## amorphous WO3 with an OH density of 4.1 nm⁻², as a model of native W oxide, reaction O-[C6H11]* + HfCl4 → O-HfCl3* + [C6H11]Cl at a full inhibitor layer of 3-hexyne (bound by hexyne + H* → C6H11*; 2.7 per nm²), less one molecule per cell,, lateral cell area 1.46 nm², under 10 Pa of gas
transition-state theory on r²SCAN+rVV10 results
remark: not checked against measurements; from a constrained structure, not a true saddle; its electronic state is in doubt; one patch of a glass that a learned potential made; other bonds change too; with estimated vibrations
log10 of the frequency factor for reaction of the adsorbed molecule in s⁻¹ at 250 °C: 13.6
log10[k(250 °C)/s⁻¹] for the adsorbed precursor state reacting: -12.1

## bare NiSi(010), in the setting Pnma, whose b is the shortest axis, reaction Hf(NMe2)4 → Hf(NMe2)3* + NMe2* (Hf(NMe2)4 = tetrakis(dimethylamido)hafnium) at a full inhibitor layer of butanethiol (bound by BuSH → C4H9S* + H*; 4.4 per nm²), less one molecule per cell,, 1.13 nm² cell, gas at 10 Pa
transition-state theory on r²SCAN+rVV10 results
remark: not checked against measurements; crowded by its periodic images; from a constrained structure, not a true saddle; the reference layer relaxed to a lower form; the slab has a lower form; with estimated vibrations
log10 of the frequency factor for reaction of the adsorbed molecule in s⁻¹ at 250 °C: 8.2
log10[k(250 °C)/s⁻¹] for the adsorbed precursor state reacting: -27.5

## bare TiN(100), reaction [C3H7O]* + Ru(tmm)(CO)3 → [C3H7O]Ru(tmm)(CO)2* + CO (Ru(tmm)(CO)3 = tricarbonyl(trimethylenemethane)ruthenium) at a full inhibitor layer of isopropanol (bound by iPrOH → C3H7O* + ½ H2; 5.0 per nm²), less one molecule per cell,, 1.78 nm² cell, gas at 10 Pa
transition-state theory on r²SCAN+rVV10 results
remark: not checked against measurements; from a constrained structure, not a true saddle; its electronic state is in doubt; other bonds change too; with estimated vibrations
log10 of the frequency factor for reaction of the adsorbed molecule in s⁻¹ at 250 °C: 11.3
log10[k(250 °C)/s⁻¹] for the adsorbed precursor state reacting: -22.1

## methylated a-SiO2 representing SiOCH, with surface densities of 2.8 nm⁻² for Si-CH3 and 1.4 nm⁻² for OH, reaction O-H* + Ru(EtCp)(dmpd) → O-Ru(dmpd)* + EtCpH (Ru(EtCp)(dmpd) = (2,4-dimethylpentadienyl)(ethylcyclopentadienyl)ruthenium), lateral cell area 1.45 nm², under 10 Pa of gas
transition-state theory on r²SCAN+rVV10 results
remark: this method missed its lab check on sticking probabilities; one patch of a glass that a learned potential made; the slab may have a lower form
log10 of the frequency factor for reaction of the adsorbed molecule in s⁻¹ at 250 °C: 12.5
log10[k(250 °C)/s⁻¹] for the adsorbed precursor state reacting: -4.6